Computed values

TaSn2 in Fddd, crystal structure from r²SCAN, cell edges a, b, c in order of increasing length / r2SCAN + spin-orbit coupling + Boltzmann transport with a constant mean free path (remark: the same calculation in r2SCAN missed its lab check) / apparent carrier density from the size of the mean Hall coefficient at 295 K 4.25 ×10²² cm⁻³ / Hall mobility at 295 K per nm of mean free path 0.729 cm²/(V s)
the reaction MoF3* → MoF2* + F* on Si-terminated hexagonal MoSi2(10-11) / harmonic transition-state theory on r2SCAN+rVV10//rev-vdW-DF2 (remark: the same calculation in rev-vdW-DF2 missed its lab check on barriers; the saddle has no imaginary mode on a rigid slab; the barrier may be too low, as DFT didn't follow the whole path; the barrier may be far too high, as the path may not begin at the reactant's lowest pose; the path may not begin at the reactant's pose) / log10 of the backward rate constant in s⁻¹ (300 °C, per site at unit coverages) 1.6
Rh in Fm-3m, unsupported (111) film with a thickness of 1.1 nm, made, 5 atomic layers thick, top surface covered by an ordered chlorine overlayer at 8 atoms nm⁻², T = 300 K, current ∥ [1-21] / RPBE on rescaled r2SCAN geometries (remark: not checked against measurements; the adsorbed atoms are so close that they probably repel and overlap) / ballistic conductance per width (Fermi level shifted by -0.2 eV) 23.6 G₀/nm / ballistic conductance per width (Fermi level shifted by -0.1 eV) 22.2 G₀/nm / ballistic conductance per width (Fermi level shifted by +0.1 eV) 21.2 G₀/nm / ballistic conductance per width (Fermi level shifted by +0.2 eV) 21.6 G₀/nm
the reaction Ta(N(CH3)2)5(g) + 3/2 [AlH(CH3)2]3(g) → Al3Ta(s) + 3/2 Al(CH3)3(g) + 5 CH3NCH2(g) + 5/2 H2(g) + 9/2 CH4(g) / rev-vdW-DF2 (remark: this method missed its lab check, putting depositions too far uphill) / electronic reaction energy 4.62 eV / reaction free energy with each gas at 1 bar (200 °C) -3.27 eV / reaction free energy with each gas at 1 bar (300 °C) -4.75 eV / reaction free energy with each gas at 1 bar (400 °C) -6.23 eV
P21/c monoclinic ZrO2 with cation-site Y (12.5%) and anion-site F (6.25%), 0 GPa, Zr28Y4O60F4 quasirandom supercell, single configuration / DFT-HSE06 / mean static permittivity (at fixed strain) 18.4 / lowest principal static permittivity (at fixed strain) 16.1 / middle principal static permittivity (at fixed strain) 19.2 / highest principal static permittivity (at fixed strain) 19.9
aqueous equilibrium [Ru(SO4)(H2O)5]⁺ + SO4²⁻ ⇌ [Ru(SO4)2(H2O)4]⁻ + H2O, ligand, in any protonation state: sulfate / ωB97M-V/SMD//B3LYP-D4 with 12 explicit outer waters (remark: this method missed its lab check; the method's mean absolute error on like measurements is 1.8 log units; a structure keeps a stray imaginary mode) / log10 of the binding constant at 25 °C 4.1 / standard Gibbs energy of reaction at 25 °C -23.2 kJ/mol
(110)-oriented CsCl-type IrAl with a thin coating of melt-quenched tantalum, overlayer of 26 atoms/nm², configurational average (n = 2), 101 Å² surface supercell / DFT-r2SCAN (remark: not checked against measurements; a learned potential made the layer; so thin a layer can crystallize, which makes the result depend on the cell; a wider cell would probably scatter more) / fraction of reflected electrons that keep their in-plane wavevector 0.81 / fraction of electrons reflected into another band 0.09
amorphous InGaZnO4 with an OH coverage of 6.9 nm⁻², etch step HCl(g) → Cl (held as an anion, near the surface but with no covalent bond to it) + H (on 1 O) (HCl splitting its H-Cl bond, starting over Ga and O), surface unit cell of 1.16 nm² / rev-vdW-DF2//r2SCAN+rVV10 (remark: not checked against measurements; one patch of a glass that a learned potential made; the surface is metastable, as it has a lower form) / reaction energy (from the separated reactants to the product) -0.95 eV
acac adsorbed on Ir(211), acac: acetylacetonate / optB88-vdW//rev-vdW-DF2 (remark: the same calculation in rev-vdW-DF2 missed its lab check) / formation energy (against CH4(g), H2O(g) and H2(g)) 3.09 eV
Ru in P63/mmc, point defect Ge_Ru / LAK + defect scattering theory / residual resistivity in the dilute limit (averaged over directions) 7.80 μΩ cm per at.%
p(2×2) asymmetric-dimer structure of clean Si0.5Ge0.5(100), reaction Ge2H6 → GeH2* + H* + GeH3* (in which further bonds part too), 1.22 nm² slab cell, gas phase at 10 Pa / transition-state theory on HSE06-D3(BJ)//r2SCAN+rVV10 (remark: r2SCAN+rVV10 missed its lab check on sticking probabilities; a lower path may exist; one random arrangement of the alloy; other bonds change too; with estimated vibrations) / log10 of the net rate per site in s⁻¹, ignoring competing reactions (150 °C) 2.4 / log10 of the net rate per site in s⁻¹, ignoring competing reactions (250 °C) 1.8 / log10 of the net rate per site in s⁻¹, ignoring competing reactions (350 °C) 1.5 / log10 of the net rate per site in s⁻¹, ignoring competing reactions (450 °C) 1.2
C on Sn's site in free-standing monolayer 1T-SnS2 / dielectric-dependent range-separated hybrid r2SCAN (remark: a further charge may be stable; a charge is only barely stable) / most stable charge with Fermi level in mid gap 0.00 e / highest stable charge 2 e / lowest stable charge -2 e
CuAl2 in I4/mcm, unsupported (110) film with a thickness of 2.83 nm, made, 27-atomic-layer slab, Al-terminated on both sides, unrelaxed spacing of 0.77 Å to the subsurface Cu layer / RPBE on rescaled r2SCAN geometries / density of states at the Fermi level 0.366 states/(eV atom)
NiAl in Pm-3m, point defect Li_Ni / PBEsol on r2SCAN geometries (remark: not checked against measurements) / solution energy (against bulk Li and bulk Ni) 0.95 eV
slab model of the monoclinic ZrO2 (-101) surface (P21/c, free-standing, 8 cation layers), 1 O replaced by NH on each surface per 35 Å² cell / LDA on r2SCAN+rVV10 geometries (remark: not checked against measurements; sensitive to the arrangement of H) / magnitude of the difference between its faces' vacuum levels 0.00 eV
amorphous In-Ga-Zn oxide (In:Ga:Zn = 1:4:1), In atom (bonded to 5 O; to 6 O without the defect; 2.46 Å from the defect) at an O vacancy holding two H (charge 0; as two H on metals; the missing O was bonded to 1 In and 2 Ga; nearest metals Ga at 2.1 Å, Ga at 2.4 Å, In at 2.5 Å, Ga at 2.9 Å and Ga at 3.3 Å) / DFT-r2SCAN (remark: not checked against measurements; a learned potential made the glass; with the core hole its sign may differ) / initial-state In 1s binding-energy shift (relative to its element's mean in the defect-free film) -0.02 eV / initial-state In 1s binding-energy shift (relative to the same atom without the defect) 0.26 eV